Crystal & Case & Method & Remark & Result \\
\hline
gaseous CH2I2 & name: diiodomethane & PBE0-D3(BJ)//ωB97X-D3(BJ) & - & vertical ionization energy 9.04 eV \\
gaseous GaMe2(nPr) & name: dimethyl(propyl)gallium & PBE0-D3(BJ)//ωB97X-D3(BJ) & - & vertical ionization energy 8.81 eV \\
gaseous ReOF3 & name: trifluorooxorhenium & ωB97M-V//ωB97X-D3(BJ) & not checked against measurements & vertical ionization energy 10.52 eV; adiabatic ionization energy 9.75 eV; vertical electron affinity 2.12 eV; adiabatic electron affinity 3.03 eV \\
gaseous RuCpCl(CO)2 & name: dicarbonylchloro(cyclopentadienyl)ruthenium & B2GP-PLYP-D3(BJ)//ωB97X-D3(BJ) & not checked against measurements & vertical ionization energy 8.26 eV; adiabatic ionization energy 8.01 eV; vertical electron affinity 0.24 eV; adiabatic electron affinity 1.13 eV; anion vertical detachment energy 1.84 eV \\
gaseous PhCHO & name: benzaldehyde & r²SCAN-D4//ωB97X-D3(BJ) & this method's mean absolute error is over its lab check's limit & vertical ionization energy 9.22 eV; adiabatic electron affinity 0.61 eV \\
gaseous SbFCl2 & name: dichlorofluoroantimony & B2GP-PLYP-D3(BJ)//ωB97X-D3(BJ) & not checked against measurements & vertical ionization energy 10.98 eV; adiabatic ionization energy 10.70 eV; vertical electron affinity 0.31 eV; adiabatic electron affinity 1.71 eV; anion vertical detachment energy 3.47 eV \\
gaseous SnCl3(NMe2) & name: trichloro(dimethylamido)tin & r²SCAN-D4//ωB97X-D3(BJ) & not checked against measurements & vertical ionization energy 8.75 eV; adiabatic ionization energy 8.05 eV; vertical electron affinity 0.65 eV; adiabatic electron affinity 2.14 eV; anion vertical detachment energy 3.16 eV \\
gaseous Mo(N2) & name: (dinitrogen)molybdenum & CCSD(T)//ωB97X-D3(BJ) & - & vertical ionization energy 7.04 eV \\